Computed values

Sb2STe2 (No. 1), point defect Sn_Sb (site 4 of 6), 1 of 12 replaced
functional: MACE-MPA-0+D3(BJ) (machine-learned potential)
substitution energy E_sub: -0.34 eV